Calculated properties

With optB88-vdW//rev-vdW-DF2, we obtain for the decomposition of HCOOH* to HCOO* + H* over Mo(321) in the presence of coadsorbed cyclopentadienyl (Cp) at 2.4 nm⁻² (1.67 nm² cell) (remark: the same calculation in rev-vdW-DF2 missed its lab check on clean surfaces' barriers; the layer has a lower arrangement that the search missed; any barrier to entering the layer is left out) an apparent activation energy relative to the gas-phase reactant of -1.39 eV.

Calculations on the surface reaction HCOOH_ads → COOH_ads + H_ads on Ru(10-15) with 8.9 × 10¹⁴ cm⁻² of preadsorbed O (1.35 nm² cell) with optB88-vdW//rev-vdW-DF2 (remark: the same calculation in rev-vdW-DF2 missed its lab check on clean surfaces' barriers; the layer rearranges into a higher form than its reference, and a lower one may exist; the search may have missed a lower arrangement of the layer; any barrier to entering the layer is left out) yield an apparent activation energy relative to the gas-phase reactant of 0.02 eV.